[r2SCAN+D3(BJ)] VMo₃S₅Se₃ (space group P3m1), neutral antisite sulfur on the molybdenum sublattice (site 1 of 3), 36-atom simulation cell: density of states N(E) averaged over approximately E_F ± 0.4 eV = 0.219 states/eV per atom, DOS spin polarization near E_F = -20.23 %, total spin moment m_s of the cell = 2.858 μB, largest single-site spin moment (m_max) = 0.944 μB
[AM05] AlNi₉Hf₂ (space group P4/mmm), neutral nickel vacancy (site 4 of 4), 48-atom simulation cell: density of states N(E) averaged over approximately E_F ± 0.4 eV = 0.742 states/eV per atom
[HSE06] Ni₄PdPt₄Fe₃ (space group Pm): density of states N(E) averaged over approximately E_F ± 0.4 eV = 0.286 states/eV per atom, DOS spin polarization near E_F = -28.61 %, largest single-site spin moment (m_max) = 3.692 μB
[PBEsol] Al₃PtRu₄Ti₂ (space group R3m), neutral antisite platinum on the ruthenium sublattice (site 2 of 4), 30-atom simulation cell: density of states N(E) averaged over approximately E_F ± 0.4 eV = 0.242 states/eV per atom